DFT results

polar orthorhombic (Pca21) Hf0.5Zr0.5O2 with Sm on 6.25% of the cation sites and compensating vacancies on 1.56% of the O sites, unstressed, disorder represented by a single Hf15Zr15Sm2O63 quasirandom cell | r2SCAN+rVV10 (remark: not checked against measurements; 4f levels left out) | theoretical band gap E_g (counting any defect levels): 3.79 eV
GaN (wurtzite), B content 4.17% of cation sites, (0001) growth plane, +2% biaxial strain, disorder represented by a single quasi-random Ga46B2N48 supercell | PBEsol (remark: the same calculation in HSE06 missed its lab check) | theoretical band gap E_g (counting any defect levels): 1.78 eV
Zr-doped o-HfO2 (Pca2₁) at 25% of the cation sites, with the dopants layered in successive adjacent cation planes perpendicular to b, Hf24Zr8O64 supercell, zero stress | PBEsol | theoretical band gap E_g (counting any defect levels): 4.12 eV
polar orthorhombic (Pca21) HfO2 with Sn on 6.25% of the cation sites and uncompensated vacancies on 1.56% of the O sites, stress-free, one quasi-random Hf30Sn2O63 cell, uniform polarization reversal with oxygen crossing the cation planes, through Pbcm | HSE06 on r2SCAN+rVV10 geometries | theoretical band gap E_g (at the transition state): 3.90 eV